Simulation summary

compound & space group & case & method & result \\
\hline
PdNi & R$\bar{3}$m & relaxed from R$\bar{3}$m & GGA-PBE & calculated E$_{g}$ 0.00 eV \\
HfGeSi$_{2}$O$_{8}$ & Pm & - & HSE06@PBE & calculated direct band gap 3.861 eV \\
CaCdHg$_{6}$S$_{8}$ & P$\bar{4}$2m & at 4 gigapascals & GLLB-SC & calculated direct band gap 1.100 eV \\
Ni4GeSi & P-6m2 & at 9 GPa & GGA-PBE & lattice parameter a 3.921 Å; length of lattice vector c 4.957 Å; mass per unit volume 8.442 g/cc; average nearest-neighbor distance 2.321 Å; minimum first-shell coordination distance d$_{min}$ of Ge 2.264 Å; distance from Ge to its farthest first-shell neighbor 2.591 Å \\